Task: estimate the r2SCAN result for MoNi14Rh (Amm2).
Answer: electric field gradient Vzz at Mo -2.65 ×10²¹ V/m², EFG asymmetry parameter η at the Mo site 0.55, magnitude of e²qQ/h at the Mo site 1.41 MHz, highest-frequency Mo NQR line 0.402 MHz, electric field gradient Vzz at Rh 9.67 ×10²¹ V/m² and EFG asymmetry parameter η at the Rh site 0.07

Q: What does r2SCAN+rVV10 give for Ca6TeSe5 (C2/m)?
A: The electric field gradient Vzz at Te is -0.32 ×10²¹ V/m² and the EFG asymmetry parameter η at the Te site is 0.12.

Task: estimate the r2SCAN result for Cd3GeO5 (P4/nmm).
Answer: electric field gradient Vzz at Ge -3.61 ×10²¹ V/m², EFG asymmetry parameter η at the Ge site 0.00, magnitude of e²qQ/h at the Ge site 17.1 MHz and highest-frequency Ge NQR line 2.85 MHz

Task: estimate the r2SCAN result for BaIr2Si2 (P21/c).
Answer: electric field gradient Vzz at Ba 7.62 ×10²¹ V/m², EFG asymmetry parameter η at the Ba site 0.98, magnitude of e²qQ/h at the Ba site 43.5 MHz and highest-frequency Ba NQR line 25.0 MHz

Task: estimate the r2SCAN+U result for MgMn2(BO3)2 (R3).
Answer: electric field gradient Vzz at Mg 0.24 ×10²¹ V/m², EFG asymmetry parameter η at the Mg site 0.00, magnitude of e²qQ/h at the Mg site 1.14 MHz and highest-frequency Mg NQR line 0.341 MHz

Task: estimate the r2SCAN+U result for RbInNpCl6 (P42nm).
Answer: electric field gradient Vzz at Rb 0.72 ×10²¹ V/m², EFG asymmetry parameter η at the Rb site 0.34, magnitude of e²qQ/h at the Rb site 2.31 MHz, highest-frequency Rb NQR line 1.18 MHz, electric field gradient Vzz at In -1.27 ×10²¹ V/m² and EFG asymmetry parameter η at the In site 0.20

Task: estimate the r2SCAN result for Ra2PoO4 (I4/mmm).
Answer: electric field gradient Vzz at Ra -16.8 ×10²¹ V/m², EFG asymmetry parameter η at the Ra site 0.00, electric field gradient Vzz at Po -17.7 ×10²¹ V/m² and EFG asymmetry parameter η at the Po site 0.00

Task: estimate the r2SCAN+U result for MgFeVO4 (P41).
Answer: electric field gradient Vzz at V -7.48 ×10²¹ V/m², EFG asymmetry parameter η at the V site 0.14, magnitude of e²qQ/h at the V site 9.41 MHz and highest-frequency V NQR line 2.01 MHz

Q: What does r2SCAN+U give for BaMn2(PO4)2 (I41/acd)?
A: The electric field gradient Vzz at Ba is 2.68 ×10²¹ V/m², the EFG asymmetry parameter η at the Ba site is 0.00, the magnitude of e²qQ/h at the Ba site is 15.3 MHz, the highest-frequency Ba NQR line is 7.64 MHz, the electric field gradient Vzz at Mn is 2.58 ×10²¹ V/m² and the EFG asymmetry parameter η at the Mn site is 0.15.

Q: What does r2SCAN give for YAu3Al (P21/m)?
A: The electric field gradient Vzz at Y is -3.84 ×10²¹ V/m², the EFG asymmetry parameter η at the Y site is 0.57, the electric field gradient Vzz at Al is 0.85 ×10²¹ V/m², the EFG asymmetry parameter η at the Al site is 0.77, the magnitude of e²qQ/h at the Al site is 3.03 MHz and the highest-frequency Al NQR line is 0.832 MHz.

Task: estimate the r2SCAN+rVV10 result for Ra4SbBr4 (C2/m).
Answer: electric field gradient Vzz at Sb 3.68 ×10²¹ V/m², EFG asymmetry parameter η at the Sb site 0.98, magnitude of e²qQ/h at the Sb site 48.4 MHz and highest-frequency Sb NQR line 12.8 MHz

Q: What does r2SCAN give for bismuth oxysulfide (C2/c)?
A: The electric field gradient Vzz at Bi is -26.9 ×10²¹ V/m², the EFG asymmetry parameter η at the Bi site is 0.26, the magnitude of e²qQ/h at the Bi site is 274 MHz, the highest-frequency Bi NQR line is 45.5 MHz, the electric field gradient Vzz at O is -5.09 ×10²¹ V/m² and the EFG asymmetry parameter η at the O site is 0.72.

Q: What does r2SCAN give for KMnO4 (Pnma)?
A: The electric field gradient Vzz at K is 1.29 ×10²¹ V/m², the EFG asymmetry parameter η at the K site is 0.56, the magnitude of e²qQ/h at the K site is 1.88 MHz, the highest-frequency K NQR line is 0.990 MHz, the electric field gradient Vzz at Mn is -0.34 ×10²¹ V/m² and the EFG asymmetry parameter η at the Mn site is 0.05.

Q: What does r2SCAN give for La2Ni3ZnSn4 (P-4m2)?
A: The electric field gradient Vzz at La is 5.08 ×10²¹ V/m², the EFG asymmetry parameter η at the La site is 0.58, the magnitude of e²qQ/h at the La site is 25.3 MHz, the highest-frequency La NQR line is 5.23 MHz, the electric field gradient Vzz at Zn is -2.50 ×10²¹ V/m² and the EFG asymmetry parameter η at the Zn site is 0.00.

Q: What does r2SCAN give for Rb2NaLi2ReO6 (C2/m)?
A: The electric field gradient Vzz at Re is 7.36 ×10²¹ V/m², the EFG asymmetry parameter η at the Re site is 0.81, the magnitude of e²qQ/h at the Re site is 345 MHz and the highest-frequency Re NQR line is 94.3 MHz.

Task: estimate the r2SCAN result for Sc3AgGa3 (C2/m).
Answer: electric field gradient Vzz at Ag 6.50 ×10²¹ V/m² and EFG asymmetry parameter η at the Ag site 0.38

Q: What does r2SCAN give for Rb5AuO (C2/c)?
A: The electric field gradient Vzz at O is -0.65 ×10²¹ V/m², the EFG asymmetry parameter η at the O site is 0.97, the magnitude of e²qQ/h at the O site is 0.401 MHz and the highest-frequency O NQR line is 0.107 MHz.

Q: What does r2SCAN give for Ca2YSnN (P4/mmm)?
A: The electric field gradient Vzz at Ca is -7.28 ×10²¹ V/m², the EFG asymmetry parameter η at the Ca site is 0.04, the magnitude of e²qQ/h at the Ca site is 7.18 MHz, the highest-frequency Ca NQR line is 1.54 MHz, the electric field gradient Vzz at Y is -20.3 ×10²¹ V/m² and the EFG asymmetry parameter η at the Y site is 0.00.

Task: estimate the r2SCAN result for WNiSi (Pnma).
Answer: electric field gradient Vzz at W 11.1 ×10²¹ V/m², EFG asymmetry parameter η at the W site 0.08, electric field gradient Vzz at Ni 0.97 ×10²¹ V/m², EFG asymmetry parameter η at the Ni site 0.77, magnitude of e²qQ/h at the Ni site 3.81 MHz and highest-frequency Ni NQR line 2.08 MHz

Q: What does r2SCAN give for NbNi14Al (P4/mmm)?
A: The electric field gradient Vzz at Nb is -2.81 ×10²¹ V/m², the EFG asymmetry parameter η at the Nb site is 0.00, the magnitude of e²qQ/h at the Nb site is 21.8 MHz, the highest-frequency Nb NQR line is 3.63 MHz, the electric field gradient Vzz at Al is -0.08 ×10²¹ V/m² and the EFG asymmetry parameter η at the Al site is 0.00.

Task: estimate the r2SCAN+rVV10 result for YBiTe3 (R3m).
Answer: electric field gradient Vzz at Y 0.45 ×10²¹ V/m², EFG asymmetry parameter η at the Y site 0.00, electric field gradient Vzz at Bi 2.01 ×10²¹ V/m², EFG asymmetry parameter η at the Bi site 0.00, magnitude of e²qQ/h at the Bi site 20.5 MHz and highest-frequency Bi NQR line 3.42 MHz

Task: estimate the r2SCAN result for CaLa2Ru (C2/m).
Answer: electric field gradient Vzz at Ca 1.58 ×10²¹ V/m², EFG asymmetry parameter η at the Ca site 0.32, magnitude of e²qQ/h at the Ca site 1.56 MHz, highest-frequency Ca NQR line 0.330 MHz, electric field gradient Vzz at Ru -14.6 ×10²¹ V/m² and EFG asymmetry parameter η at the Ru site 0.24

Q: What does r2SCAN give for Rh2InGe (Pmmn)?
A: The electric field gradient Vzz at Rh is -7.77 ×10²¹ V/m², the EFG asymmetry parameter η at the Rh site is 0.99, the electric field gradient Vzz at In is -10.5 ×10²¹ V/m², the EFG asymmetry parameter η at the In site is 0.17, the magnitude of e²qQ/h at the In site is 196 MHz and the highest-frequency In NQR line is 32.7 MHz.

Task: estimate the r2SCAN result for CuAgIn2 (Imm2).
Answer: electric field gradient Vzz at Cu 0.38 ×10²¹ V/m², EFG asymmetry parameter η at the Cu site 0.54, magnitude of e²qQ/h at the Cu site 2.00 MHz, highest-frequency Cu NQR line 1.05 MHz, electric field gradient Vzz at Ag -5.01 ×10²¹ V/m² and EFG asymmetry parameter η at the Ag site 0.62